Simulation summary

Within HSE06 hybrid DFT, Cu2MgBr4 in I-42m, no. 121 is found to have a formation energy of -0.97 eV/atom.

TaV2O6 in P1, no. 1 was studied in r2SCAN+U, where its formation energy equals -2.71 eV/atom.

Within HSE06 hybrid DFT, zinc-blende Ge0.5Si0.5 is found to have a formation energy of 0.02 eV/atom.

Within r2SCAN meta-GGA, LiMnFeO4 in Imma, no. 74 is found to have a formation energy of -1.98 eV/atom.

Within HSE06+D3, AuSCl in P-1, no. 2 is found to have a formation energy of -0.15 eV/atom.

erbium aluminium borate in R32, no. 155 was studied in r2SCAN meta-GGA, where its formation energy equals -3.09 eV/atom.

Within r2SCAN meta-GGA, ZrNb2Pd9 in I4/mmm, no. 139 is found to have a formation energy of -0.56 eV/atom.

Mg2GaSbN4 in Pmn2_1, no. 31 was studied in r2SCAN+rVV10, where its formation energy equals -0.61 eV/atom.

Within r2SCAN meta-GGA, SrMg3SnN4 in Cm, no. 8 is found to have a formation energy of -0.74 eV/atom.

MgZn7O8 in Cm was studied in HSE06 hybrid DFT, where its formation energy equals -1.69 eV/atom.

Within r2SCAN meta-GGA, Ag2InF6 in P4_2/mnm, no. 136 is found to have a formation energy of -1.93 eV/atom.

BaH(OH) in P4/nmm was studied in r2SCAN meta-GGA, where its formation energy equals -1.47 eV/atom.

Within r2SCAN meta-GGA, Ru2SiB2 in I4/mmm, no. 139 is found to have a formation energy of -0.46 eV/atom.

Within r2SCAN+rVV10, grumiplucite (Bi2HgS4) in C2/m is found to have a formation energy of -0.40 eV/atom.

IOF3 in P212121 was studied in r2SCAN+D4, where its formation energy equals -1.31 eV/atom.

Sc4Al4O11 in P1, no. 1 was studied in r2SCAN meta-GGA, where its formation energy equals -3.39 eV/atom.

Within r2SCAN+rVV10, Cs2Pd2Sn in R-3m, no. 166 is found to have a formation energy of -0.32 eV/atom.

As measured, Mn7SiO12 (I41/acd) has a formation enthalpy of -4260 kJ/mol (braunite, 298.15 K). Within r2SCAN meta-GGA, braunite Mn7SiO12 is found to have a formation energy of -2.23 eV/atom.

In experiments on GeSe2 (phase not stated), the formation enthalpy is -93.2 kJ/mol (single crystal, 298.15 K, mean of two discrepant calorimetric methods, uncertainty 12 kJ/mol, fluorine combustion). Within r2SCAN+rVV10, GeSe2 in C2/c is found to have a formation energy of -0.26 eV/atom.

calcium copper silicate in P4/ncc, no. 130 was studied in r2SCAN+U, where its formation energy equals -2.90 eV/atom.

Within r2SCAN+U, FeZrSbO6 in P312 is found to have a formation energy of -2.36 eV/atom.

Within r2SCAN meta-GGA, Ru5CuAl6 in P-3m1, no. 164 is found to have a formation energy of -0.69 eV/atom.

Al17O21N3 in P1, no. 1 was studied in HSE06 hybrid DFT, where its formation energy equals -2.86 eV/atom.

Within HSE06 hybrid DFT, BeGaAlTe4 in I-4, no. 82 is found to have a formation energy of -0.50 eV/atom.

Zn2GeS4 in I-4, no. 82 was studied in r2SCAN meta-GGA, where its formation energy equals -0.71 eV/atom.

RhCuGa2 in Cmme, no. 67 was studied in r2SCAN meta-GGA, where its formation energy equals -0.47 eV/atom.

silicon(II) sulfide in Pnma, no. 62 was studied in vdW-DF-cx, where its formation energy equals -0.32 eV/atom.

Within r2SCAN meta-GGA, ZrPtSn in F-43m is found to have a formation energy of -1.15 eV/atom.

Within r2SCAN+rVV10, Ba2Sr2As2O in I4/mmm, no. 139 is found to have a formation energy of -1.91 eV/atom.

Within r2SCAN meta-GGA, CeIrPt2B in P4mm, no. 99 is found to have a formation energy of -0.87 eV/atom.

Sn(PO4)(OH) in P-1 was studied in r2SCANh, where its formation energy equals -1.99 eV/atom.

Zr4RhSi in Cmmm, no. 65 was studied in r2SCAN meta-GGA, where its formation energy equals -0.69 eV/atom.